First-principles data

compound & symmetry & system & method & remark & formation energy [eV] \\
\hline
Sr$_{2}$AuZn$_{3}$ & Fmmm & neutral strontium self-interstitial (Sr$_{\mathrm{i}}$), 36-atom host supercell, chemical potentials taken from the elemental phases & r2SCAN & - & 2.5 \\
La$_{2}$YLuO$_{6}$ & R3 & neutral yttrium on the lanthanum site (YLa) (site 1 of 2), 30-atom host supercell, chemical potentials taken from the elemental phases & BLYP & doubtful: it includes the strain energy of another functional's geometry & -0.8 \\
Y$_{3}$Zn$_{2}$Al$_{3}$ & Cmcm & neutral yttrium self-interstitial (Y$_{\mathrm{i}}$), 48-atom host supercell, chemical potentials taken from the elemental phases & OFR2 & doubtful: it includes the strain energy of another functional's geometry & 1.7 \\
Sr$_{4}$RuFe$_{3}$O$_{12}$ & P4/mmm & neutral oxygen vacancy (VO) (site 4 of 4), 40-atom host supercell, chemical potentials taken from the elemental phases & PBEsol & doubtful: the cells may be in different spin or electronic states, so their differences needn't come from the stated change & 2.3 \\
Ti$_{4}$TaRu$_{3}$Cu$_{2}$ & Cm & neutral titanium on the ruthenium site (TiRu) (next to 3 Ta and 5 Ti), 30-atom host supercell, chemical potentials taken from the elemental phases & r2SCAN+SOC & doubtful: it includes the strain energy of another functional's geometry & 1.8 \\
Sr$_{2}$BiF$_{2}$ & I4/mmm & neutral strontium vacancy (VSr), 25-atom host supercell, chemical potentials taken from the elemental phases & r2SCAN+D4+SOC & - & 4.2 \\
Mg$_{2}$Pd$_{5}$Au$_{5}$ & C2/m & neutral palladium on the magnesium site (PdMg), 36-atom host supercell, chemical potentials taken from the elemental phases & r2SCAN & - & 1.7 \\
AgIn5S4Se4 & P-42m & neutral S-on-Se antisite, 28-atom cell, from the pure elements & HSE06 & doubtful: it includes the strain energy of another functional's geometry & 0.0 \\
Ba2ScPd4Sb3 & P-4m2 & neutral Sb vacancy (4-fold site), 30-atom cell, from the pure elements & HSE06 & doubtful: it includes the strain energy of another functional's geometry & 4.0 \\
Ta4MoCr & P4/mmm & neutral Ta-on-Cr antisite, 24-atom cell, from the pure elements & r2SCAN & - & 0.2 \\
La$_{6}$ZrO$_{12}$ & R$\bar{3}$ & neutral oxygen vacancy (VO) (next to 1 Zr), 38-atom host supercell, chemical potentials taken from the elemental phases & r2SCAN & - & -0.5 \\
MoAl$_{2}$ & Cmcm & neutral interstitial oxygen atom (O$_{\mathrm{i}}$), 36-atom simulation cell, Al-rich chemical potentials & r2SCAN & - & -0.9 \\
PdNiAuIn & Pmmm & neutral gold vacancy (VAu), 32-atom host supercell, chemical potentials taken from the elemental phases & HSE06 & doubtful: it includes the strain energy of another functional's geometry & 1.4 \\
Mo2PtAl9 & R3 & neutral Mo vacancy (next to 12 Al), 48-atom cell, from the pure elements & r2SCAN & - & 3.5 \\
Mo$_{3}$Ru$_{2}$Ni & P$\bar{6}$m2 & neutral ruthenium vacancy (VRu), 54-atom host supercell, chemical potentials taken from the elemental phases & r2SCAN & - & 2.8 \\
Li$_{3}$RhH$_{4}$ & Cmcm & neutral hydrogen vacancy (VH) (site 2 of 2), 48-atom host supercell, chemical potentials taken from the elemental phases & PBEsol & - & 1.6 \\